Simulation summary

- TaNbSi2C4 in P3m1, no. 156, -4.5% (10-10) biaxial strain: r²SCAN (remark: doubtful) density of states within about 0.2 eV of the Fermi energy 0.299 states/eV per atom